Computed values

Hf2ZrSe4Te2 (P-3m1), under biaxial strain of +1.5% in the (0001) plane by HSE03 (remark: doubtful: the smearing may have much effect on the result) → calculated band gap 0.2 eV
TiFeGe (P63/mmc) by rSCAN → calculated band gap 0.0 eV